Compound; Symmetry; Method; Volume [Å³ per atom]
orthorhombic Tb₄ZnSi₃; Pmm2; DFT-r2SCAN; 22.4